DFT results

formula  symmetry  case  lab value  method  remark  result
Sc6TeSe  Amm2  -  -  AM05  -  mean density of states in a window of roughly ±0.4 eV centred on E$_{F}$ 1.125 states/eV per atom; mixing energy relative to Sc$_{3}$Se and Sc$_{3}$Te in the Cmcm structure 6.850 meV/atom
Mg3Zn4Se7  R3m  As substituting for Se (site 7 of 7), 1 in 21  -  HSE06  -  theoretical widest band gap in the vicinity of the Fermi level 0.988 eV; theoretical energy gap between occupied and unoccupied states 0.782 eV; total spin magnetic moment of the cell 1 μB; largest atomic spin magnetic moment 0.432 μB
ZnBeSe$_{2}$  -  (010)-oriented film, about 8 Å thick ({110} on the underlying cubic axes)  -  HSE12s  -  theoretical E$_{g}$ (direct) 3.604 eV
(001) rock-salt ThN surface  Fm$\bar{3}$m  7.7 Å film  -  HSE06  doubtful: it includes the strain energy of another functional's geometry  surface energy σ 1.28 J/m²
Cu  C2/m  Pt substituting for Cu (site 1 of 2), 1 in 27  -  r2SCAN  -  a-axis length 4.393 Å; lattice constant b 2.538 Å; c lattice constant 6.427 Å; average of the 12 shortest interatomic distances from the doping site 2.577 Å; change in average atomic volume 1.628 %
Ni$_{4}$CoRh$_{4}$  I4/mmm  -  -  PBEsol+DMFT  -  maximum long-time d-shell magnetic moment in the paramagnetic phase 1.130 μB; largest instantaneous d-electron local moment 1.744 μB; quasi-particle mass in units of the bare band mass 1.836
hP12-WB2  P63/mmc  Li substituting for W, 1 in 16  -  HSE06  -  mean density of states in a window of roughly ±0.4 eV centred on E$_{F}$ 0.218 states/eV per atom
Sr2CaIn2As4  C2/m  -  -  MS1  doubtful: it includes the strain energy of another functional's geometry  E$_{f}$ -0.86 eV atom⁻¹
Ta$_{2}$ZnO$_{6}$  P4$_{2}$/mnm  Cd dopant on a Ta site, 1 in 8  undoped Ta2ZnO6 (Pbcn): band gap = 4.36 eV  r2SCAN  -  theoretical widest band gap in the vicinity of the Fermi level 2.762 eV; theoretical energy gap between occupied and unoccupied states 0.000 eV
(11$\bar{2}$0) Hf$_{2}$CN$_{4}$ surface  P$\bar{3}$m1  5.3 Å film  -  r2SCAN  -  ionization potential (IP) 4.97 eV
Sr3AgIn  Cmcm  (001) surface, 8.5 Å film  -  r2SCAN+D3(BJ)-ATM  -  surface energy σ 0.60 J/m²
(010) AgScSrTe$_{3}$ surface  P2$_{1}$/m  8.5 Å film  -  AM05  doubtful: it includes the strain energy of another functional's geometry  surface energy σ 0.51 J/m²
(100) AuAgK$_{2}$S$_{2}$ surface  C2/m  12.1 Å film  -  PBEsol  -  EA 2.11 eV
Al$_{3}$CuIr$_{2}$Ru$_{2}$  R$\bar{3}$m  -  -  SOGGA  -  mean density of states in a window of roughly ±0.2 eV centred on E$_{F}$ 0.682 states/eV per atom
AuV$_{5}$  Cmmm  Ag dopant on an Au site, 1 in 4  -  r2SCAN  -  a-axis length 4.424 Å; lattice constant b 12.27 Å; c lattice constant 3.058 Å; average of the 14 shortest interatomic distances from the doping site 2.831 Å; change in average atomic volume 0.057 %
BaPdCuGa2  P4/nmm  (110) surface, 6.5 Å film  -  HSE06  -  mean density of states in a window of roughly ±0.2 eV centred on E$_{F}$ 0.333 states/eV per atom
AlNb$_{14}$Ti  P4/mmm  -  -  PBEsol+DMFT  -  maximum long-time d-shell magnetic moment in the paramagnetic phase 0.216 μB; largest instantaneous d-electron local moment 1.754 μB
(110) NiPt$_{4}$Co$_{4}$ surface  I4/mmm  11.2 Å film  -  HSE06  -  WF 4.67 eV
Cs2MgCdP2  P-4m2  neutral Cs interstitial, 24-atom cell, from the pure elements  -  SCAN+rVV10  doubtful: it includes the strain energy of another functional's geometry  energy of formation 3.64 eV
(10$\bar{1}$1) Pd$_{6}$Y$_{2}$B surface  R$\bar{3}$m  9.7 Å film  -  r2SCAN+SOC  doubtful: it includes the strain energy of another functional's geometry  surface energy σ 1.29 J/m²
ScGaN2  R-3m  neutral Sc vacancy, 28-atom cell  -  r2SCAN  doubtful: the moment doesn't fit the electron count, so bands are partly filled on this k-mesh  total spin magnetic moment of the cell 2.501 μB; largest atomic spin magnetic moment 0.241 μB
NiMg$_{3}$O$_{4}$  Pm$\bar{3}$m  Bi dopant on a Ni site, 1 in 8  -  optPBE-vdW  doubtful: the moment doesn't fit the electron count, so bands are partly filled on this k-mesh  total spin magnetic moment of the cell 1.227 μB; largest atomic spin magnetic moment 1.251 μB
(110) Zn$_{2}$HfSc surface  P4/mmm  9.2 Å film  -  HSE06  -  theoretical VBM–CBM gap 0.00 eV
Sr2CuB2O6  P21/c  -  -  HSE06  -  theoretical energy gap between occupied and unoccupied states 3.767 eV; largest atomic spin magnetic moment 0.732 μB
CrMn$_{4}$Se$_{8}$  R$\bar{3}$m  neutral Se self-interstitial, 26-atom cell  -  PBEsol  -  mean density of states in a window of roughly ±0.4 eV centred on E$_{F}$ 0.644 states/eV per atom; spin polarization near the Fermi level -19.91 %; total spin magnetic moment of the cell 32.3 μB; largest atomic spin magnetic moment 3.836 μB
ScLaP  I4/mmm  Lu dopant on a Sc site, 1 in 10  -  r2SCAN+SOC  -  mean density of states in a window of roughly ±0.4 eV centred on E$_{F}$ 1.101 states/eV per atom
chalcopyrite AlAgS$_{2}$  -  Sc dopant on an Ag site, 1 in 8  -  r2SCAN  doubtful: the moment doesn't fit the electron count, so bands are partly filled on this k-mesh  total spin magnetic moment of the cell 1.737 μB; largest atomic spin magnetic moment 0.830 μB
Nb2PdSi2  P4/mbm  (100) surface, 12.8 Å film  -  vdW-DF2  doubtful: it includes the strain energy of another functional's geometry  surface energy σ 1.81 J/m²
SrRu4Sb12  Im-3  Ge substituting for Sb, 1 in 24  -  LDA  -  mean density of states in a window of roughly ±0.4 eV centred on E$_{F}$ 0.553 states/eV per atom
Li$_{2}$CsH$_{6}$N$_{3}$  Cmcm  P dopant on a N site (5-fold site), 1 in 12  -  PBEsol+D3(BJ)  doubtful: it includes the strain energy of another functional's geometry  substitution energy E$_{sub}$ 1.23 eV
ZnCu$_{2}$CaBa$_{2}$O$_{6}$  P4/mmm  -  -  SevenNet-l3i5 (machine-learned potential)  -  lowest optical phonon frequency at Γ (imaginary shown as negative) 46.85 cm^-1
(010) SnSrS$_{2}$ surface  P2$_{1}$/m  6.2 Å film  -  HSE12s  doubtful: it includes the strain energy of another functional's geometry  surface energy σ 0.63 J/m²